## MnPt7 (Fm-3m)
r²SCAN results
ΔH_f: -0.27 eV per atom

## titanium ruthenium oxide Ti7RuO16 (Immm)
r2SCANh results
largest site-resolved magnetic moment: 1.15 μ_B
μ_0M_s: 0.00 T
min(E_non-FM) − E_FM: -4 meV per magnetic atom

## titanium iridium oxide TiIrO4 (Cmmm)
r²SCAN results
elongation of the equilibrium morphology: 1.14
flatness of the Wulff polyhedron: 1.42
Wulff area fraction of the main facet family: 35 %
mean specific surface energy of the Wulff polyhedron: 1.39 J/m²
ΔE_f (5 nm particle): -1.942 eV per atom
sphericity (Wulff construction): 0.89

## magnesium cadmium oxide MgCd2O3 (Cmc21)
HSE results
ΔH_f: -1.58 eV per atom

## ordered In0.5Ga0.5Br2 (P2/c)
r2SCAN+rVV10 results
cell volume per atom: 33.1 Å³ per atom

## MgCd7O8 (P3m1)
r2SCAN, with faces that a learned potential relaxed and DFT didn't results
5 nm particle formation energy from slabs optimized with a machine learning potential rather than DFT: -1.241 eV per atom

## lutetium orthoaluminate (Pnma)
r²SCAN results
ΔH_f: -3.61 eV per atom

## Sc2GeS (R-3m), (10-14) surface, slab: large
RPBE results
E_ads(H) from RPBE: 0.06 eV

## Sb3Te2 (R-3m), (01-18) surface
r²SCAN results
r2SCAN energy change on adsorption of H2O without dissociation: -0.27 eV

## SrMg5 (P63/mmc), (10-12) surface
r²SCAN results
surface energy: 0.67 J/m²

## niobium silicide NbSi (Pnma), (110) surface
r2SCAN+rVV10 results
electron work function: 4.17 eV

## Cu4Hg8Ga3TaS16 (I-4)
r²SCAN results
bulk modulus B: 64 GPa

## Sb7(AsF6)F34 (P-1), (001) surface
r2SCAN+rVV10 results
surface energy: 0.14 J/m²

## Y4GeN3 (P63/mmc), (10-12) surface
r²SCAN results
surface energy: 1.55 J/m²

## ordered Mg0.2Zn0.8Se (P3m1)
r²SCAN results
crystal density: 4.82 g/cm3
energy relative to the most stable decomposition products: 14 meV atom⁻¹
cohesive energy per atom: 2.99 eV per atom

## manganese aluminum germanide Mn3Al2Ge (Cmmm)
r²SCAN results
spin polarization P of the electric current (P < 0 for minority spin): 0.00 %
smallest unscreened plasma frequency for any polarisation direction: 3.14 eV
largest principal plasma frequency: 4.15 eV
ρλ figure of merit: 16.0 10⁻¹⁶ Ω m²
ρ_0λ along the optimal transport axis: 12.4 10⁻¹⁶ Ω m²
resistivity scaling figure of merit ρ_0 × λ (worst axis): 23.1 10⁻¹⁶ Ω m²

## Zn3Ti2O7 (Cmc21)
HSE results
calculated smallest direct gap: 4.30 eV

## barium silver scandium oxide Ba2AgScO4 (P4/mmm), (101) surface
band alignment in G0W0 (on r2SCAN's bands) results
remark: about 1.1 eV more on a face of like energy
ionization energy (G0W0): 5.20 eV
electron affinity χ of the lowest-energy surface from G_0W_0: 1.82 eV

## BeSiP2 (I-42d), (110) surface
band alignment in G0W0 (on r2SCAN's bands) results
ionization energy (G0W0): 6.48 eV
electron affinity χ of the lowest-energy surface from G_0W_0: 4.38 eV

## Zr5GeSb3 (P63/mcm)
r²SCAN results
crystal density: 7.78 g/cm3
energy relative to the most stable decomposition products: -21 meV atom⁻¹
cohesive energy per atom: 5.33 eV per atom
density of states at the Fermi level: 0.49 per eV per atom

## bismuth manganese scandium oxide Bi2MnScO6 (C2/c)
HSE results
cell volume per atom: 13.1 Å³ per atom

## delafossite LuAgO2 (R-3m), (01-12) surface
the study of adsorption in HSE06+D4 (starting from r2SCAN's structures) results
adsorption energy E_ads of CO calculated using HSE06 with the D4 dispersion correction: -0.41 eV

## ZrCu4Si2 (P42/mnm)
r²SCAN results
cell volume per atom: 13.4 Å³ per atom

## Hf3Nb2Ga3 intermetallic (P63/mcm), (0001) surface
r²SCAN results
electron work function: 3.64 eV

## α-trizinc divanadate, (010) surface
r²SCAN results
remark: on (010), nearest to O and Zn
energy barrier for H2 dissociation from the molecularly adsorbed state (r²SCAN): 0.62 eV
r²SCAN barrier height E_b for dissociative chemisorption of gaseous H2: 0.503 eV
H2 dissociated-state energy with the fragments next to each other (r2SCAN meta-GGA): -0.23 eV
TS energy for H2 bond scission calculated with the r2SCAN meta-GGA: 0.50 eV

## Pr4SbTe3 (I4/mmm)
r2SCAN+rVV10 results
elongation of the equilibrium morphology: 1.05
flatness of the Wulff polyhedron: 1
mean specific surface energy of the Wulff polyhedron: 0.62 J/m²
ΔE_f (5 nm particle): -1.482 eV per atom
sphericity (Wulff construction): 0.82

## titanium cadmium nitride Ti2CdN (P63/mmc), spin-restricted
r²SCAN results
ΔH_f: -1.12 eV per atom

## thulium zinc nitride Tm3ZnN (Pnma)
r²SCAN results
remark: 4f moments left out
magnetic moment per atom: 0.00 μ_B/atom

## calcium yttrium oxide CaY2O4 (Fd-3m), (100) surface
r²SCAN results
surface energy: 1.08 J/m²

## Ag2InGaTe2Se2 (C2)
HSE results
calculated smallest direct gap: 1.11 eV
calculated band gap with SOC: 0.93 eV

## TaMn2 Laves phase
r²SCAN results
magnetic moment per atom: 0.00 μ_B/atom

## CeRh3B2 (P6/mmm), (11-22) surface
r²SCAN results
surface energy: 1.87 J/m²